Calculated properties

the reaction AlCpI* → AlI* + (Cp)* on Al/Cu-terminated θ-CuAl2(101) by harmonic transition-state theory on r²SCAN+rVV10//rev-vdW-DF2 (remark: the same calculation in rev-vdW-DF2 missed its lab check on barriers) -> log10 of the rate constant of the forward reaction in s⁻¹ at 200 °C 8.6, log10 of the rate constant of the forward reaction in s⁻¹ at 300 °C 9.2, log10 of the rate constant of the forward reaction in s⁻¹ at 400 °C 9.7, log10 of the site-normalized backward rate constant in s⁻¹ at unit coverages, 300 °C 8.7
the reaction Ni(EtCp)* → Ni(cyclo[C(CHCH3)CHCHCHCH])* + H* on Ni/Si-terminated NiSi(010) (axes b < a < c) by harmonic transition-state theory on RPBE//rev-vdW-DF2 (remark: the barrier may be too low, as DFT didn't follow the whole path) -> log10 of the rate constant of the forward reaction in s⁻¹ at 200 °C 5.2, log10 of the rate constant of the forward reaction in s⁻¹ at 300 °C 6.6, log10 of the rate constant of the forward reaction in s⁻¹ at 400 °C 7.6
cyclo[C(CH2CH3)CH2CH2CHCH]* → EtCpH* + H* on Rh(100), EtCpH: 1-ethylcyclopentadiene by harmonic transition-state theory on RPBE//rev-vdW-DF2 -> log10 of the rate constant of the forward reaction in s⁻¹ at 200 °C 10.5, log10 of the rate constant of the forward reaction in s⁻¹ at 300 °C 10.8, log10 of the rate constant of the forward reaction in s⁻¹ at 400 °C 11.1, log10 of the site-normalized backward rate constant in s⁻¹ at unit coverages, 300 °C 7.5
the reaction Ir(acac)* → Ir* + acac* on Ir(100), acac: acetylacetonate by harmonic transition-state theory on rev-vdW-DF2 (remark: this method missed its lab check on barriers; no saddle was found on the path) -> log10 of the rate constant of the forward reaction in s⁻¹ at 200 °C 5.3, log10 of the rate constant of the forward reaction in s⁻¹ at 300 °C 6.9, log10 of the rate constant of the forward reaction in s⁻¹ at 400 °C 8.1, log10 of the site-normalized backward rate constant in s⁻¹ at unit coverages, 300 °C 7.7
reaction AlH(iPr-amd)* → Al(iPr-amd)* + H* on Co(0001), iPr-amd: N,N'-diisopropylacetamidinate by harmonic transition-state theory on rev-vdW-DF2 (remark: this method missed its lab check on barriers) -> log10 of the rate constant of the forward reaction in s⁻¹ at 200 °C 10.4, log10 of the rate constant of the forward reaction in s⁻¹ at 300 °C 10.8, log10 of the rate constant of the forward reaction in s⁻¹ at 400 °C 11.1
SiCl3OCH(CH3)2(a) → CH3CH(CH3)O(a) + SiCl3(a), Ti5Si3(0001), Si/Ti termination by harmonic transition-state theory on optB88-vdW//rev-vdW-DF2 (remark: the same calculation in rev-vdW-DF2 missed its lab check on barriers; the program warned about an electronic state; only an estimate, as no saddle converged) -> log10 of the rate constant of the forward reaction in s⁻¹ at 200 °C 3.2, log10 of the rate constant of the forward reaction in s⁻¹ at 300 °C 4.9, log10 of the rate constant of the forward reaction in s⁻¹ at 400 °C 6.1, log10 of the site-normalized backward rate constant in s⁻¹ at unit coverages, 300 °C -11.6, reactive sticking coefficient at 300 °C (log10) 0.0
AlH(CH3)2Cl* + NiCl* → AlH(CH3)Cl* + Ni(CH3)Cl* on NiAl(100) (Al termination) by harmonic transition-state theory on optB88-vdW//rev-vdW-DF2 (remark: the same calculation in rev-vdW-DF2 missed its lab check on barriers; a bond is so stretched that an adsorbate may be little more than its pieces) -> log10(kf/s⁻¹) at 200 °C, per site at unit coverages 7.1, log10(kf/s⁻¹) at 300 °C, per site at unit coverages 8.1, log10(kf/s⁻¹) at 400 °C, per site at unit coverages 8.8
cleavage of SiH3Cl* into SiH3* + Cl* on a tetragonal MoSi2(112) slab terminated by Si and pre-covered by 4.0 N(CH3)2 per nm², A = 1.24 nm² by harmonic transition-state theory on RPBE//rev-vdW-DF2 (remark: the barrier may be too low, as DFT didn't follow the whole path; the reactant is unbound in this method, so this means little) -> log10 of the rate constant of the forward reaction in s⁻¹ at 200 °C -8.3, log10 of the rate constant of the forward reaction in s⁻¹ at 300 °C -4.7, log10 of the rate constant of the forward reaction in s⁻¹ at 400 °C -2.2
reaction Ti(N(CH3)2)4* → Ti(CH3NCH2)(N(CH3)2)3* + H* on Si-terminated C54-TiSi2(111) precovered with 8.8 Si per nm², A = 1.82 nm² by harmonic transition-state theory on r²SCAN+rVV10//rev-vdW-DF2 (remark: the same calculation in rev-vdW-DF2 missed its lab check on clean surfaces' barriers; the search may have missed a lower arrangement of the layer; may be too fast, as any rise to the separated fragments isn't counted) -> log10 of the rate constant of the forward reaction in s⁻¹ at 200 °C 1.5, reactive sticking coefficient at 300 °C (log10) -1.3
CH3CHC(ads) → CH2CHC(ads) + H(ads) on Al-terminated D023-ZrAl3(110) by harmonic transition-state theory on rev-vdW-DF2 (remark: this method missed its lab check on barriers) -> log10 of the rate constant of the forward reaction in s⁻¹ at 200 °C 1.7, log10 of the rate constant of the forward reaction in s⁻¹ at 300 °C 3.6, log10 of the rate constant of the forward reaction in s⁻¹ at 400 °C 5.0, log10 of the site-normalized backward rate constant in s⁻¹ at unit coverages, 300 °C 4.0
Si3H8* → SiH3SiH2SiH2* + H* on Si-terminated CoSi2(111) with 4.0 Cp nm⁻² preadsorbed, A = 1.49 nm² by harmonic transition-state theory on rev-vdW-DF2 (remark: this method missed its lab check on clean surfaces' barriers; the layer has a lower arrangement that the search missed) -> log10 of the rate constant of the forward reaction in s⁻¹ at 200 °C -0.7, log10 of the rate constant of the forward reaction in s⁻¹ at 300 °C 1.5, log10 of the rate constant of the forward reaction in s⁻¹ at 400 °C 3.1, log10 of the reactive sticking coefficient at 300 °C, neglecting site blocking by the layer -10.2
reaction Ru(CH2CHCH2)2(cod)* + O* → Ru(cyclo[CCH2CH2CHCHCH2CH2CH])(CH2CHCH2)2* + OH* on Ru(0001) precovered with 7.5 O per nm², 1.59 nm² cell, cod: 1,5-cyclooctadiene by harmonic transition-state theory on rev-vdW-DF2 (remark: this method missed its lab check on clean surfaces' barriers; the barrier may be too high, as the path starts above the reactants' lowest state; may be too fast, as any rise to the separated fragments isn't counted) -> log10(kf/s⁻¹) at 200 °C, per site at unit coverages -6.2, log10(kf/s⁻¹) at 300 °C, per site at unit coverages -3.0, log10(kf/s⁻¹) at 400 °C, per site at unit coverages -0.7